Computed values

Crystal; Space group; System; Functional; Remark; Result
gaseous Mo(NtBu)2Me⁻; -; singlet, anion of: bis(tert-butylimido)(methyl)molybdenum; ωB97X-D3(BJ); a ground state's spin is unsure; "center-to-ligand Mo-N separation 1.752 Å; center-to-ligand Mo-C separation 2.165 Å; smallest ∠(C–Mo–N) 118 °; largest carbon–molybdenum–nitrogen bond angle 119 °; N–Mo–N angle 117 °"
gas-phase dissociation GeH2(tBu)⁺ → GeH(tBu)⁺ + H; -; -; ωB97M-V//ωB97X-D3(BJ); not checked against measurements; energy change on dissociation at 0 K 3.17 eV
bare Rh(111); -; "O atom (in O3Ru; bonded to Ru) of reacted RuO4 (split into O3Ru (on Rh) and O (on Rh)), coverage 1.01 per nm²"; r2SCAN ΔSCF on r2SCAN+rVV10 geometries; "its lab check passed, but had no case like this; other products may be lower"; EB(O 1s) (EF = 0, calibrated to one experimental line) 529.25 eV
SiMe3(OEt) adsorbed on amorphous HfO2 with 6.7 OH per nm²; -; coverage 0.84 per nm², intact; ωB97M-V//r2SCAN+rVV10; "not checked against measurements; one small patch, and a learned potential made the glass"; Ead (negative values indicate attraction to the surface) -1.47 eV
single P_Si defect 1.9 Å beneath the Si-terminated NbSi2(10-12) surface; -; -; RPBE on rescaled rev-vdW-DF2 geometries; the same calculation in rev-vdW-DF2 missed its lab check on pure metals; "ΔE for host + PH3(g) → host with P in place of one Si + 3/2 H2(g) + Si(s) -0.20 eV; solute segregation energy (zero at the corresponding site 4.1 Å deep, negative where this site is more stable) -0.19 eV"
bare Mo(110) slab; -; "reaction [C5H4N]* + Mo(cht)(CO)3 → [C5H4N]Mo(cht)(CO)2* + CO (Mo(cht)(CO)3 = tricarbonyl(cycloheptatriene)molybdenum) at a full inhibitor layer of pyridine (bound by pyridine → C5H4N* + ½ H2; 4.6 per nm²), 1.54 nm² cell"; r2SCAN+rVV10; "not checked against measurements; a higher saddle may lie on the way; from a constrained structure, not a true saddle"; "apparent barrier (transition state vs. separated reactants) 3.64 eV; activation energy from the adsorbed state 4.28 eV"
4H-SiC; P63mc; interstitial B, 4H polytype, charge 0, spin 1/2, about Cs symmetry, nucleus: C with 1 B at 1.39 Å and 2 Si at 1.77 Å, with the most spin; r2SCAN on HSE06 geometries; this charge is never the stable one; N↑ − N↓ in the atom's Voronoi cell 0.456 electrons
hydroxylated wz-ZnO(0001) with 5.6 bridging OH per nm²; -; reaction O-H* + MoO2Cl2 → O-MoO2Cl* + HCl (first ligand exchange), 1.08 nm² cell; RPBE//r2SCAN+rVV10; "r2SCAN+rVV10 missed its lab check on barriers; a higher saddle may lie on the way; the polar slab has an unscreened field"; "apparent activation energy (TS relative to the separated reactants) -0.27 eV; reverse activation energy from the adsorbed products 0.62 eV"
A-type La2O3; -; Bi_{La}; r2SCAN with HSE06 band edges; "spin-orbit coupling matters here, and is left out; r2SCAN misplaces the host's 4f levels; a charge may not be stable; the host's gap may be too narrow"; "(-2/-3) thermodynamic transition level above the valence band edge 4.13 eV; (-2/-3) thermodynamic transition level below the conduction band edge 1.15 eV; (-3/-4) thermodynamic transition level above the valence band edge 4.34 eV; (-3/-4) thermodynamic transition level below the conduction band edge 0.95 eV"
the reaction CH2C* → CHC* + H* on Si-terminated HfSi(210) (axes b < c < a); -; -; RPBE//rev-vdW-DF2; not checked against measurements; ΔE_rxn (species adsorbed separately) 0.74 eV
cubic RuAl; Pm-3m, cubic; interstitial P (P_{i}) diffusion, under 1 bar of P2, as if the solution stayed dilute and no compound formed; RPBE + harmonic transition-state theory on rescaled r2SCAN geometries and vibrations; not checked against measurements; "log₁₀[Φ/(atoms m⁻¹ s⁻¹)] at 100 °C -14.7; log₁₀[Φ/(atoms m⁻¹ s⁻¹)] at 400 °C -0.4; log₁₀[Φ/(atoms m⁻¹ s⁻¹)] at 800 °C 6.3"
Al2O3 in the amorphous state; -; reaction Al-O + NH3 → Al-NH2 + H-O of one molecule with one Al-O bond, at one 1.83 Å bond picked for a low transition state, with the attacked Al bonded to 5 O, and the leaving O to 3 Al at angles of 118° and 148° to the bond; r2SCAN+rVV10; "this method missed its lab check on reaction energies; a learned potential made the glass; other bonds change too; the search is unsure in glasses with a metal; includes a lasting rearrangement of the glass"; "Gibbs energy of reaction ΔrG (25 °C, all partial pressures 1 bar) 0.68 eV; Gibbs energy of reaction ΔrG (400 °C, all partial pressures 1 bar) 1.33 eV; Gibbs energy of reaction ΔrG (900 °C, all partial pressures 1 bar) 2.15 eV"
P-decorated (11-22)[1-100] symmetric tilt grain boundary in hcp Ru; -; 1.06 solute atoms per nm²; r2SCAN; this method missed its lab check; segregation energy at the most favorable segregation site, referenced to the lowest-energy bulk Ru site (negative means segregation is favorable) -0.64 eV
Ni substituting for Co at the Σ11 (113)[1-10] symmetric tilt grain boundary in fluorite CoSi2; -; most stable site, one solute atom per 0.94 nm²; r2SCAN; -; "nearest Si neighbor distance of the Ni solute 2.33 Å; nearest Co neighbor distance of the Ni solute 2.52 Å; QTAIM charge of the Ni solute -0.93 e; Voronoi atomic volume of segregated Ni 11.1 Å^3"
pseudomorphic Ti film on the bare ZrN(100) surface; -; -; rev-vdW-DF2; the same calculation in r2SCAN+rVV10 missed its lab check on wetting; "ΔEf (ML 1) per atom vs. unstrained bulk metal, negative for wetting 0.33 eV; ΔEf (ML 2) per atom vs. unstrained bulk metal -0.26 eV; ΔEf (ML 3) per atom vs. unstrained bulk metal 0.07 eV; change in surface energy on adding the first monolayer, relative to the bulk metal 0.50 J m-2; average energy per atom to desorb the whole first monolayer as free atoms 5.06 eV"
bare W(110) slab; -; "MoOCl4 adsorbed on a full inhibitor layer of ethanol (bound by EtOH → C2H5O* + ½ H2; 6.7 per nm²), 1.48 nm² cell"; r2SCAN+rVV10; the adsorbed precursor is ionized, so this holds only at about one per cell; "nearest-neighbor distance from the molecule's Cl to inhibitor H 2.61 Å; Mo height of the precursor above the pristine layer's top heavy atom 1.8 Å; net QTAIM (Bader) charge of the adsorbed species -0.91 e"
solid Al(thf)Br3; -; molecular crystal, space group P21, an ordered model of a disordered crystal; rev-vdW-DF2; "this method missed its lab check on differences between like compounds; this functional's sublimation energies depend on the pseudopotentials"; "static sublimation energy without vibrational contributions 107.1 kJ/mol; enthalpy of sublimation at 298 K 103.2 kJ/mol; rigid-molecule static sublimation energy (in-crystal molecular geometry) 115.6 kJ/mol; conformational energy change from the in-crystal to the relaxed gas-phase geometry -8.4 kJ/mol"
gas-phase dissociation SnMe3(SiCl3) → SnMe2(SiCl3) + CH3; -; -; PBE0-D3(BJ)//ωB97X-D3(BJ); not checked against measurements; dissociation energy at 0 K 2.83 eV
an O vacancy holding two H in amorphous InGaZnO4 of low density (5.24 g/cm³); -; -; HSE06; "a learned potential made the glass; not checked against measurements"; "reaction energy per H for filling the vacancy with H from H2(g), standard deviation over sites (q = 0 empty, q = 0 filled, EF at CBM) 0.20 eV; reaction energy per H for filling the vacancy with H from H2(g), standard deviation over sites (q = +2 empty, q = 0 filled, EF at CBM) 0.27 eV"
bare TiN(100); -; "reaction SiH3(nBu) → C4H11Si* + H* (by C-H scission, with the H going to the surface's N; SiH3(nBu) = butylsilane), 1.16 nm² cell, gas at 10 Pa"; transition-state theory on r2SCAN+rVV10; "this method missed its lab check on sticking probabilities; with estimated vibrations"; "log10 of the forward prefactor in s⁻¹ at 250 °C, with the adsorbed state as the initial state 14.5; lg(k/s⁻¹) for the reaction starting from the adsorbed state, 250 °C 1.4"
Ta(NH3)Cl5* dissociation into TaCl5* + NH3* on the nitrogen-terminated (10-11) surface of ε-TaN; -; -; rev-vdW-DF2; this method puts whole depositions too far uphill; ΔE_rxn (species adsorbed separately) -0.92 eV
the reaction Al(dmap)I2* → Al(dmap)I* + I* on Al-terminated θ-CuAl2(001); -; dmap: 1-dimethylamino-2-propoxide; optB88-vdW//rev-vdW-DF2; the same calculation in rev-vdW-DF2 missed its lab check; "activation energy (Ea) relative to the adsorbed reactant state 0.04 eV; apparent activation barrier, referenced to the gas-phase reactant -2.23 eV"
H2O2 adsorbed on α-cristobalite SiO2(101) with 4.9 Si-CH3 per nm²; -; coverage 0.61 per nm², intact; r2SCAN+rVV10; -; "slab deformation energy 0.05 eV; deformation energy of the adsorbate 0.05 eV; adsorbate-slab interaction energy, excluding deformation energies -0.59 eV; non-local dispersion part of the adsorption energy -0.16 eV; ΔZPVE upon adsorption 0.06 eV; highest harmonic ν̃ of the adsorbate 3673 1/cm"
SiH3 adsorbed on the (111) facet of NiSi2 with Si as the terminating layer; -; -; rev-vdW-DF2; this method missed its lab check; E_form using SiH4 gas and H2 gas as references -0.65 eV
Si(111), with one H on each top Si atom; -; etch step (*Si)3Si• + CHF3(g) → (*Si)3SiF + CHF2(g) (the dangling bond taking F from CHF3), 1.15 nm² cell; transition-state theory on HSE06-D3(BJ)//r2SCAN+rVV10; "this method missed its lab check on barriers; semilocal DFT tends to lower or remove radicals' barriers"; "log10 of the rate of passage through the TS in s⁻¹ per free site from the gas-phase reactant at 1 Torr and 25 °C -19.1; log10 of the rate of passage through the TS in s⁻¹ per free site from the gas-phase reactant at 1 Torr and 250 °C -9.5; log10 of the rate of passage through the TS in s⁻¹ per free site from the gas-phase reactant at 1 Torr and 600 °C -4.2; log₁₀ of the surface reaction rate constant k (s⁻¹) from the adsorbed state at 25 °C -10.6"
Si3Ge (P-4m2) with Te on 2.08% of the Si sites (7.5×10²⁰ cm⁻³); -; ordered alloy, periodic array of neutral dopants, site beside 2 Si and 2 Ge, at the undoped r2SCAN lattice, site symmetry mm2, no spin-orbit coupling; r2SCAN; "not checked against measurements; another form is close in energy, and other methods may prefer it; the sampled k-points may miss some valleys"; Fermi energy above the conduction band edge for jellium doping of the pure host to the same electron density 0.534 eV
bare (111) face of Pt; -; one impact of a neutral 4 eV Xe atom, incident at 45° from the normal, on a line that passes 1.63 Å from Pt at the top and 1.95 Å from Pt at the top, slab at 0 K, depths below the host's highest atom, negative above it; r2SCAN molecular dynamics; one trajectory, not a mean; "kinetic energy of the impinging particle at a simulation time of 159.9 fs 2.05 eV; kinetic energy of the impinging particle at a simulation time of 171.9 fs 1.89 eV; kinetic energy of the impinging particle at a simulation time of 243.9 fs 2.43 eV; kinetic energy of the impinging particle at a simulation time of 315.9 fs 2.54 eV; kinetic energy of the impinging particle at a simulation time of 387.9 fs 2.47 eV; kinetic energy of the impinging particle at a simulation time of 459.9 fs 2.42 eV"
hydrogen interstitial (H_i) in amorphous Ga-Zn oxide with Ga:Zn = 1:2; -; 156-atom sample no. 1, Fermi level at the conduction band minimum, against ½H2; HSE06 (relaxed in HSE06); "a learned potential made the glass; not checked against measurements"; "defect formation energy at the lowest-energy site, q = +1 -0.41 eV; most-stable-site formation energy (charge -1, only hydridic H counted at -1) 0.09 eV; formation energy of a hydroxyl with two nearby trapped electrons at the most stable site in charge state -1 0.10 eV"
electron-induced heterolytic cleavage GaCl(PH3) → Ga(PH3)⁺ + Cl⁻ in the gas phase; -; -; r2SCAN-D4//ωB97X-D3(BJ); not checked against measurements; thermodynamic energy threshold E_thr at 0 K 6.59 eV
amorphous In-Ga-Zn oxide (In:Ga:Zn = 2:1:2); -; "O atom (bonded to 2 Ga and 2 Zn; 3.01 Å from the defect) at interstitial H (charge +1; as a hydroxyl; nearest metals In at 2.5 Å, Ga at 2.7 Å, In at 2.7 Å, In at 2.9 Å and Ga at 2.9 Å)"; LAK on r2SCAN geometries; "such values missed their lab check; a learned potential made the glass"; nuclear quadrupole coupling constant C_Q of ¹⁷O 3.55 MHz
diamond-cubic Ge; -; Co_{Ge}; HSE06; -; "dNN(Co–Ge) at q = 0 2.39 Å; Co dopant offset from the lattice site at q = 0 0.05 Å; dNN(Co–Ge) at q = -1 2.36 Å; Co dopant offset from the lattice site at q = -1 0.06 Å; dNN(Co–Ge) at q = -2 2.33 Å; Co dopant offset from the lattice site at q = -2 0.07 Å"
gas-phase reaction CH2CHCHCCCH2 → CH2CHCCCCH + H2; -; -; r2SCAN+rVV10//PBE0-D3(BJ); the same calculation in ωB97M-V missed its lab check on main-group barriers; ΔH‡(298 K), single step 327.6 kJ/mol